Calculated properties

Calculations on the reaction N-H* + AlMe2Cl → N-AlMe2* + HCl (first ligand exchange) on β-Si3N4(0001) functionalized with 6.0 NH2 and 6.0 NH per square nanometer (1.50 nm² supercell) with r²SCAN+rVV10 yield a zero-point vibrational energy (ZPVE) correction to the adsorption energy prior to reaction of 0.05 eV and a ΔE_ZPE of reaction, separated products minus separated reactants of -0.11 eV.

Calculations on the etch step (*GeH)(*Si)2SiH + H2O2(g) → (*Si)2SiH(OH) + *GeH(OH) (H2O2 breaking the Si-Ge dimer bond) on Si0.5Ge0.5(100)-(2×1), with one H on each dimer atom (at the Si that starts bonded to H at 1.49, Si at 2.35, Si at 2.36 and Ge at 2.46 Å, whose 2.46 Å bond breaks, 1.22 nm² cell) with r²SCAN+rVV10 (remark: one random arrangement of the alloy) yield a zero-point contribution to the adsorption energy of the reactant of 0.03 eV and a ΔZPE of reaction, from isolated reactants to product of 0.06 eV.

With r²SCAN+rVV10, we obtain for the ligand transfer F* + Zn(C2H5)2 → C2H5* + ZnF(C2H5), which hands C2H5 to a top Al atom (originally bonded to 5 F) on amorphous AlF3 (1.39 nm² cell) (remark: one site of one small amorphous model) a zero-point energy contribution to the adsorption energy prior to reaction of 0.02 eV and a ZPE(separated products) − ZPE(separated reactants) of 0.00 eV.

With r²SCAN+rVV10, we obtain for the etch step (*Si)(*SiH)2Si• + HCl(g) → (*Si)(*SiH)2SiCl + H(g) (the dangling bond taking Cl from HCl) on Si(110), with one H on each top Si atom (1.25 nm² cell) a zero-point contribution to the adsorption energy of the reactant of 0.01 eV and a zero-point vibrational energy (ZPVE) correction to the reaction energy, with reactants and products at infinite separation of -0.14 eV.

Calculations on the reaction AlCl3(g) + H* → AlCl2* + HCl(g) (exchange with a surface group; the molecule's Cl atom bonds to the surface group's H atom, and the rest of the molecule stays on the surface) at a surface N adatom on H-covered GaN(0001)-(2×2) surface with N adatoms (1.05 nm² surface cell) with r²SCAN+rVV10 yield a ZPE contribution to the adsorption energy of the precursor state before reaction of 0.02 eV and a ZPE contribution to the overall reaction energy, with reactants and products both at infinite separation of -0.13 eV.